Simulation summary

Within HSE06, H-decorated P_C near the interface of SiO<sub>2</sub> on 4H-SiC(11-20) (2.1 Å into the 4H-SiC from interface 1) (remark: one site in one model) is found to have a net spin moment (charge state +2) of 0.00 μB.
an As dangling bond (backed by one Al, one Ga and one In) with Se in place of the As near the interface of Al2O3 on As-terminated In0.5Ga0.5As(001) (in In<sub>0.5</sub>Ga<sub>0.5</sub>As, 0.8 Å from the lower As-terminated In<sub>0.5</sub>Ga<sub>0.5</sub>As(001)/Al<sub>2</sub>O<sub>3</sub> interface (no. 2)) was studied in HSE06 (remark: one site in one model), where its net spin moment (charge state 0) equals 0.00 μB, its length of the Se atom's shortest bond, to Ga (charge state 0) equals 2.512 Å and its intrinsic atomic orbital (IAO) charge of the Se atom (charge state 0) equals -0.28 e.
interstitial oxygen close to the interface of a-HfO<sub>2</sub> on 1L MoS<sub>2</sub> (z = 3.7 Å into a-HfO<sub>2</sub> (z = 0 at interface 2), bonding neighbors: q = +1, 1 Hf + 1 O, and q = -2, 3 Hf) was studied in HSE06+D3(BJ) (remark: one site in one model; its depth differs with its charge), where its net spin moment (charge state +1) equals 1 μB, its length of the O atom's shortest bond, to O (charge state +1) equals 1.342 Å, its intrinsic atomic orbital (IAO) charge of the O atom (charge state +1) equals -0.06 e and its largest Hirshfeld spin of one atom, on O (charge state +1) equals 0.67 μB.
Within HSE06, interstitial O near the interface of Al2O3 on 4H-SiC(0001) (0.4 Å into the amorphous Al2O3 from interface 2, the C face, (000-1), of 4H-SiC against Al2O3, bonded to 3 Si at charge +2, bonded to 2 Al + 1 C at charge -2) (remark: one site in one model; the defect moves or rebonds away from this site; its depth differs with its charge) is found to have a net spin moment (charge state +1) of 1 μB, a length of the O atom's shortest bond, to Si (charge state +1) of 1.738 Å, an intrinsic atomic orbital (IAO) charge of the O atom (charge state +1) of -0.79 e and a largest Hirshfeld spin of one atom, on C (charge state +1) of 0.39 μB.
an O vacancy near the GeO<sub>2</sub>-on-Ge(001) interface after N addition to the defect (0.4 Å from interface 1 on the amorphous GeO<sub>2</sub> side) was studied in HSE06 (remark: one site in one model), where its net spin moment (charge state +1) equals 0.00 μB, its length of the N atom's shortest bond, to Ge (charge state +1) equals 1.833 Å and its intrinsic atomic orbital (IAO) charge of the N atom (charge state +1) equals -0.94 e.
Within HSE06, missing O atom with H added, near the boundary of amorphous ZrO<sub>2</sub> on amorphous Al<sub>2</sub>O<sub>3</sub> (0.9 Å from interface 1 on the amorphous Al<sub>2</sub>O<sub>3</sub> side) (remark: one site in one model) is found to have a net spin moment (charge state 0) of 1 μB, a length of the H atom's shortest bond, to Al (charge state 0) of 1.666 Å, an intrinsic atomic orbital (IAO) charge of the H atom (charge state 0) of -0.28 e and a largest Hirshfeld spin of one atom, on Zr (charge state 0) of 0.45 μB.
Within HSE06, missing O atom with N added, near the boundary of amorphous Al<sub>2</sub>O<sub>3</sub> on amorphous InGaZnO<sub>4</sub> (2.0 Å from interface 1 on the amorphous Al<sub>2</sub>O<sub>3</sub> side) (remark: one site in one model; the defect moves or rebonds away from this site) is found to have a net spin moment (charge state +5) of 0.00 μB, a length of the N atom's shortest bond, to O (charge state +5) of 1.227 Å and an intrinsic atomic orbital (IAO) charge of the N atom (charge state +5) of 0.37 e.
a Ga vacancy near the interface of pseudomorphic Al0.5Ga0.5N on GaN(0001) (1.0 Å into the GaN from interface 1, the Ga face, (0001), of GaN against Al0.5Ga0.5N, at a site bonded to 4 N) was studied in HSE06 (remark: one site in one model; a broken-symmetry spin state), where its net spin moment (charge state +1) equals 0.00 μB, its shortest distance across the vacancy, N-N (charge state +1) equals 3.58 Å and its largest Hirshfeld spin of one atom, on N (charge state +1) equals 0.76 μB.
substitutional F on the Se site in a freestanding puckered SnSe monolayer was studied in HSE06 (remark: such sites, shapes and spins missed their lab check), where its net spin moment (charge +1) equals 0.0 μB, its distance from the F atom to its nearest neighbour, Sn (charge +1) equals 2.14 Å, its Bader charge of the F atom (charge +1) equals -0.83 e, its net spin moment (charge 0) equals 1 μB, its distance from the F atom to its nearest neighbour, Sn (charge 0) equals 2.14 Å and its Bader charge of the F atom (charge 0) equals -0.84 e.
Within HSE06, an O vacancy with 2 N in place of 2 O beside it near the interface of amorphous SiO2 on β-Ga2O3(-201) (1.0 Å into the β-Ga2O3 from interface 1) (remark: one site in one model; the defect moves or rebonds away from this site) is found to have a net spin moment (charge state +2) of 2 μB and a largest Hirshfeld spin of one atom, on N (charge state +2) of 0.79 μB.
an N vacancy with added 2 H near the interface of Si3N4 on Si(001) (3.7 Å into the amorphous Si3N4 from interface 1) was studied in HSE06 (remark: one site in one model; the passivant doesn't stay bonded at the defect; the defect moves or rebonds away from this site), where its net spin moment (charge state +3) equals 0.00 μB.
Within HSE06, a near-interface Ge vacancy in SiO<sub>2</sub>/Si<sub>0.75</sub>Ge<sub>0.25</sub>(110) (Si<sub>0.75</sub>Ge<sub>0.25</sub> pseudomorphic to Si) (2.6 Å from the interface 2 plane, in Si<sub>0.75</sub>Ge<sub>0.25</sub>, coordinated to 4 Si) (remark: one site in one model; the defect moves or rebonds away from this site) is found to have a net spin moment (charge state 0) of 0.00 μB and a shortest distance across the vacancy, Si-Si (charge state 0) of 2.51 Å.
an O vacancy near the interface between amorphous Al<sub>2</sub>O<sub>3</sub> and monolayer WSe<sub>2</sub>, Al<sub>2</sub>O<sub>3</sub> on top (d = 1.7 Å from interface 1 into a-Al<sub>2</sub>O<sub>3</sub>, local coordination 3 × Al) was studied in HSE06+D3(BJ) (remark: one site in one model), where its net spin moment (charge state +2) equals 0.00 μB and its shortest distance across the vacancy, Al-Al (charge state +2) equals 3.39 Å.
interstitial O near the interfaces of HfO<sub>2</sub> over SiO<sub>2</sub> on Si(110) (1.6 Å into the amorphous HfO2 from interface 3, the second interface of SiO2 with HfO2, bonded to 2 Hf + 1 O at charge 0, bonded to 3 Hf at charge -2) was studied in HSE06 (remark: one site in one model), where its net spin moment (charge state 0) equals 0.00 μB, its length of the O atom's shortest bond, to O (charge state 0) equals 1.475 Å and its intrinsic atomic orbital (IAO) charge of the O atom (charge state 0) equals -0.40 e.
Within HSE06, a near-interface Ge vacancy in SiO<sub>2</sub>/Ge(001) (depth 3.4 Å in Ge (interface 1), site coordinated by 4 Ge) (remark: one site in one model) is found to have a net spin moment (charge state -3) of 1 μB, a shortest distance across the vacancy, Ge-Ge (charge state -3) of 3.20 Å and a largest Hirshfeld spin of one atom, on Ge (charge state -3) of 0.16 μB.
Within r²SCAN+rVV10, one bromine atom on suspended defect-free monolayer 1H-WS<sub>2</sub> (at the penetration transition state) (remark: bonds of the sheet break open; new bonds form within the sheet) is found to have a net spin moment of 1 μB.
interstitial O near the interface of amorphous La2O3 on amorphous SiO2 (4.4 Å into the amorphous La2O3 from interface 1, bonded to 2 La + 1 Si at charge +2, bonded to 2 La + 1 Si at charge -2) was studied in HSE06 (remark: one site in one model; the defect moves or rebonds away from this site), where its net spin moment (charge state 0) equals 0.00 μB, its length of the O atom's shortest bond, to Si (charge state 0) equals 1.612 Å and its intrinsic atomic orbital (IAO) charge of the O atom (charge state 0) equals -0.85 e.
Within HSE06, an O vacancy with 2 neighboring O replaced by 2 N, near the a-Al<sub>2</sub>O<sub>3</sub>/a-SiO<sub>2</sub> interface (1.2 Å from interface 1 on the amorphous Al<sub>2</sub>O<sub>3</sub> side) (remark: one site in one model) is found to have a net spin moment (charge state +1) of 1 μB and a largest Hirshfeld spin of one atom, on N (charge state +1) of 0.75 μB.
a Si dangling bond (backed by two O and one Si) with added F near the interface of SiO2 on Si(001) (model 2) (0.9 Å from interface 1 on the amorphous SiO<sub>2</sub> side) was studied in HSE06 (remark: one site in one model), where its net spin moment (charge state 0) equals 0.00 μB, its length of the F atom's shortest bond, to Si (charge state 0) equals 1.596 Å and its intrinsic atomic orbital (IAO) charge of the F atom (charge state 0) equals -0.55 e.
Within HSE06, a Ge vacancy with added H near the interface of pseudomorphic Si0.5Ge0.5 on Si(001) (3.5 Å into the Si0.5Ge0.5 from interface 1) (remark: one site in one model) is found to have a net spin moment (charge state -2) of 1 μB, a length of the H atom's shortest bond, to Si (charge state -2) of 1.486 Å, an intrinsic atomic orbital (IAO) charge of the H atom (charge state -2) of -0.07 e and a largest Hirshfeld spin of one atom, on Si (charge state -2) of 0.20 μB.
a single Rh interstitial in silicon-rich amorphous SiN:H with 13% H content (for q = +3, averaged over cells with only the lowest-energy site of each counted) was studied in r2SCAN (remark: the glass is a bond-switching model), where its net spin moment equals 0.0 μB.
near-interface C_O plus H in an a-HfO<sub>2</sub>/a-InGaZnO<sub>4</sub> stack (1.0 Å from interface 2 on the amorphous InGaZnO<sub>4</sub> side) was studied in HSE06 (remark: one site in one model; the passivant doesn't stay bonded at the defect), where its net spin moment (charge state +7) equals 0.00 μB.
Within HSE06, OH<sub>2</sub>_S defect in free-standing single-layer 2H-MoS<sub>2</sub> (remark: the same atoms are lower as another defect; such sites, shapes and spins missed their lab check) is found to have a net spin moment (charge +2) of 0.0 μB, a net spin moment (charge +1) of 1 μB, a net spin moment (charge 0) of 0.0 μB and a net spin moment (charge -1) of 1 μB.
Within HSE06, missing O atom with N added, near the boundary of amorphous Hf<sub>0.5</sub>Zr<sub>0.5</sub>O<sub>2</sub> on amorphous SiO<sub>2</sub> (1.2 Å from interface 1 on the amorphous Hf<sub>0.5</sub>Zr<sub>0.5</sub>O<sub>2</sub> side) (remark: one site in one model; the defect moves or rebonds away from this site) is found to have a net spin moment (charge state +4) of 1 μB, a length of the N atom's shortest bond, to O (charge state +4) of 1.124 Å, an intrinsic atomic orbital (IAO) charge of the N atom (charge state +4) of 0.13 e and a largest Hirshfeld spin of one atom, on N (charge state +4) of 0.48 μB.
a near-interface interstitial H atom in the SiO<sub>2</sub>-on-GaN(1-100) stack (z = 1.9 Å into a-SiO<sub>2</sub> (z = 0 at interface 2), nearest bonded atoms 1 O at q = +1 and 1 Si at q = -1) was studied in HSE06 (remark: one site in one model), where its net spin moment (charge state +1) equals 0.00 μB, its length of the H atom's shortest bond, to O (charge state +1) equals 0.987 Å and its intrinsic atomic orbital (IAO) charge of the H atom (charge state +1) equals 0.42 e.
O vacancy with 2 added F atoms near the monoclinic HfO<sub>2</sub>(001)/amorphous SiO<sub>2</sub> interface (6.2 Å from interface 1 on the amorphous SiO<sub>2</sub> side) was studied in HSE06 (remark: one site in one model), where its net spin moment (charge state 0) equals 0.00 μB.
Se substituted for the threefold-coordinated N of a dangling bond backed by three Ga, near the Al<sub>2</sub>O<sub>3</sub>/Al<sub>0.25</sub>Ga<sub>0.75</sub>N(0001) interface (N-face Al<sub>0.25</sub>Ga<sub>0.75</sub>N(000-1)/Al<sub>2</sub>O<sub>3</sub>, interface no. 2, 1.2 Å on the Al<sub>0.25</sub>Ga<sub>0.75</sub>N side) was studied in HSE06 (remark: one site in one model), where its net spin moment (charge state 0) equals 0.00 μB, its length of the Se atom's shortest bond, to Ga (charge state 0) equals 2.370 Å and its intrinsic atomic orbital (IAO) charge of the Se atom (charge state 0) equals -0.06 e.
Within HSE06, an O atom taking the place of an N dangling-bond atom backed by two Si and one Ga, near the interface of Si<sub>3</sub>N<sub>4</sub> deposited on polar-face Al<sub>0.25</sub>Ga<sub>0.75</sub>N (within amorphous Si<sub>3</sub>N<sub>4</sub>, 1.4 Å from interface 1 (Al<sub>0.25</sub>Ga<sub>0.75</sub>N (0001), metal face, against Si<sub>3</sub>N<sub>4</sub>)) (remark: one site in one model; the defect moves or rebonds away from this site) is found to have a net spin moment (charge state +1) of 1 μB, a length of the O atom's shortest bond, to Si (charge state +1) of 1.608 Å, an intrinsic atomic orbital (IAO) charge of the O atom (charge state +1) of -0.87 e and a largest Hirshfeld spin of one atom, on N (charge state +1) of 0.66 μB.
Within HSE06, an interstitial K atom near the interface of a Si<sub>4</sub>O<sub>5</sub>N<sub>2</sub> layer on Si(001) (0.3 Å into the Si from interface 2, bonded to 1 H + 2 N + 6 O at charge +1, bonded to 1 H + 2 N + 2 O + 2 Si at charge -1) (remark: one site in one model) is found to have a net spin moment (charge state -1) of 0.00 μB, a length of the K atom's shortest bond, to O (charge state -1) of 2.587 Å and an intrinsic atomic orbital (IAO) charge of the K atom (charge state -1) of 0.83 e.
near-interface N_O plus H in an a-Al<sub>2</sub>O<sub>3</sub>/a-InGaZn<sub>4</sub>O<sub>7</sub> stack (2.2 Å from interface 1 on the amorphous InGaZn<sub>4</sub>O<sub>7</sub> side) was studied in HSE06 (remark: one site in one model; the passivant doesn't stay bonded at the defect), where its net spin moment (charge state +3) equals 1 μB and its largest Hirshfeld spin of one atom, on N (charge state +3) equals 0.62 μB.
Within HSE06, an O vacancy with added 2 H near the interface of HfO2 on Ge(001) (0.4 Å into the amorphous HfO2 from interface 1, the upper (001) face of Ge against HfO2) (remark: one site in one model; the passivant doesn't stay bonded at the defect) is found to have a net spin moment (charge state +2) of 0.00 μB.
N on O's site near the interface of amorphous SiO2 on amorphous InGaZnO4 (0.3 Å into the amorphous SiO2 from interface 1, at a site bonded to 1 In + 1 Si + 1 Zn) was studied in HSE06 (remark: one site in one model), where its net spin moment (charge state +1) equals 0.00 μB, its length of the N atom's shortest bond, to O (charge state +1) equals 1.473 Å and its intrinsic atomic orbital (IAO) charge of the N atom (charge state +1) equals -0.75 e.